Simulation summary

DFT-PBEsol predicts that Mg2Hg2Se3Te (space group #160) ((11-20) plane strained biaxially by -2%) has a lowest optical-branch frequency at the BZ center (negative for an imaginary mode) of 17.12 1/cm. HSEsol gives A15 Mo3Ir a lowest optical-branch frequency at the BZ center (negative for an imaginary mode) of 83.02 1/cm. DFT-HSE06 predicts that SiS2 (space group Pna21) (+1.5% biaxial strain in the (001) plane) has a lowest optical-branch frequency at the BZ center (negative for an imaginary mode) of 87.48 1/cm. DFT-r2SCAN gives Ca3AlO (space group #221) (uniaxial strain ∥ [110]: +1%) a lowest optical-branch frequency at the BZ center (negative for an imaginary mode) of 148.0 1/cm. DFT-PBEsol gives TiHfC2 (space group #166) (at the lattice parameters of TiVC2) a lowest optical-branch frequency at the BZ center (negative for an imaginary mode) of 284.7 1/cm, a phonon-limited basal-plane resistivity at 300 K of 7.042 μΩ-cm, a phonon resistivity ρph parallel to c at T = 300 K of 6.399 μΩ-cm, an electron-phonon interaction constant lambda of 0.144 and an electron mean free path at 300 K of 38.61 nm. PET-OMat-S (machine-learned potential) predicts that LaCuTe (space group #187) has a lowest optical-branch frequency at the BZ center (negative for an imaginary mode) of -53.58 1/cm. DFT-r2SCAN gives MnRe3Ga4Si4 (space group #107) (uniaxial strain ∥ [110]: +1.5%) a lowest optical-branch frequency at the BZ center (negative for an imaginary mode) of 104.2 1/cm. HSEsol predicts that YScSb (space group #129) has a lowest optical-branch frequency at the BZ center (negative for an imaginary mode) of 88.81 1/cm. PET-MAD-S 1.6 (machine-learned potential) predicts that KAlSi (space group #187) has a lowest optical-branch frequency at the BZ center (negative for an imaginary mode) of 116.5 1/cm, an average lattice thermal conductivity at 300 K of 12.17 W m⁻¹ K⁻¹, a lattice contribution to the thermal conductivity normal to the c axis at 300 K of 16.28 W m⁻¹ K⁻¹, a c-axis lattice thermal conductivity at 300 K of 3.949 W m⁻¹ K⁻¹ and a Tr(κL)/3 at 300 K with zero isotopic mass variance of 12.47 W m⁻¹ K⁻¹. DFT-r2SCAN gives BaHgIn3 (space group #119) a lowest optical-branch frequency at the BZ center (negative for an imaginary mode) of 23.46 1/cm. PET-OMat-S (machine-learned potential) predicts that K2Mg3SnP4 (space group C222) has a lowest optical-branch frequency at the BZ center (negative for an imaginary mode) of 43.19 1/cm, an average lattice thermal conductivity at 300 K of 0.969 W m⁻¹ K⁻¹ and a Tr(κL)/3 at 300 K with zero isotopic mass variance of 0.980 W m⁻¹ K⁻¹. DFT-PBEsol predicts that TaW4N5 (space group #38) has a lowest optical-branch frequency at the BZ center (negative for an imaginary mode) of 72.66 1/cm, an electron-phonon interaction constant lambda of 1.254 and an electron mean free path at 300 K of 2.393 nm. DFT-HSE06 predicts that TiTa2Ru (space group #216) (pressure: 9 GPa) has a lowest optical-branch frequency at the BZ center (negative for an imaginary mode) of 179.6 1/cm. DFT-r2SCAN predicts that beta′-TiNi2Al has a lowest optical-branch frequency at the BZ center (negative for an imaginary mode) of 114.7 1/cm. DFT-PBEsol gives Hg4ZnS5 (space group #119) a lowest optical-branch frequency at the BZ center (negative for an imaginary mode) of 21.36 1/cm. AM05 predicts that Sc2RuGa (space group #123) (pressure: 1.5 GPa) has a lowest optical-branch frequency at the BZ center (negative for an imaginary mode) of 134.1 1/cm. DFT-PBEsol gives D022 TaAl3 ((001) plane strained biaxially by +1%) a lowest optical-branch frequency at the BZ center (negative for an imaginary mode) of 161.1 1/cm. r²SCAN+rVV10 gives HfSnSe3Te (space group #156) a lowest optical-branch frequency at the BZ center (negative for an imaginary mode) of 20.86 1/cm. Stillinger-Weber (force field) gives Hg3Zn3Se4Te2 (space group #8) (pressure: 0.5 GPa) a lowest optical-branch frequency at the BZ center (negative for an imaginary mode) of 49.01 1/cm. DFT-r2SCAN gives AlBN2 (space group P-4m2) a lowest optical-branch frequency at the BZ center (negative for an imaginary mode) of 246.9 1/cm, an average lattice thermal conductivity at 300 K of 123.4 W m⁻¹ K⁻¹, a lattice contribution to the thermal conductivity normal to the c axis at 300 K of 142.9 W m⁻¹ K⁻¹, a c-axis lattice thermal conductivity at 300 K of 84.54 W m⁻¹ K⁻¹ and a Tr(κL)/3 at 300 K with zero isotopic mass variance of 127.1 W m⁻¹ K⁻¹. DFT-r2SCAN gives ZrTi2B6 (space group #166) (at the lattice parameters of Ti2GaB6) a lowest optical-branch frequency at the BZ center (negative for an imaginary mode) of 296.9 1/cm. MACE-MPA-0 (machine-learned potential) gives LaCu4In (space group #216) a lowest optical-branch frequency at the BZ center (negative for an imaginary mode) of 85.45 1/cm. rVV10 gives CH4 (space group #15) (pressure: 4 GPa) a lowest optical-branch frequency at the BZ center (negative for an imaginary mode) of 118.5 1/cm. DFT-r2SCAN gives stannite-type Cu2CdSiTe4 ((001) plane strained biaxially by +1%) a lowest optical-branch frequency at the BZ center (negative for an imaginary mode) of 44.82 1/cm. vdW-DF predicts that SrIrZn (space group #187) has a lowest optical-branch frequency at the BZ center (negative for an imaginary mode) of 101.3 1/cm. DFT-r2SCAN predicts that Sr3OSe2 (space group P-3m1) has a lowest optical-branch frequency at the BZ center (negative for an imaginary mode) of 72.13 1/cm. CHGNet 0.3.0 (machine-learned potential) gives NiCuSb2 (space group P-3m1) (+2% biaxial strain in the (11-20) plane, other dimensions held) a lowest optical-branch frequency at the BZ center (negative for an imaginary mode) of 50.06 1/cm. DFT-HSE06 gives CaMgScIn (space group #216) a lowest optical-branch frequency at the BZ center (negative for an imaginary mode) of 125.3 1/cm. PET-OMat-S+D3(BJ) (machine-learned potential) gives MgVI4 (space group #166) (+3.6% strain along the [11-20] axis, no transverse cell relaxation) a lowest optical-branch frequency at the BZ center (negative for an imaginary mode) of 11.98 1/cm. DFT-r2SCAN gives NiPtCu8 (space group #10) a lowest optical-branch frequency at the BZ center (negative for an imaginary mode) of 57.11 1/cm. MACE-MPA-0 (machine-learned potential) gives CoB (space group #62) ((001) plane strained biaxially by -0.8%) a lowest optical-branch frequency at the BZ center (negative for an imaginary mode) of 185.5 1/cm. DFT-r2SCAN gives Hg2SnGeP4 (space group #82) a lowest optical-branch frequency at the BZ center (negative for an imaginary mode) of 37.76 1/cm.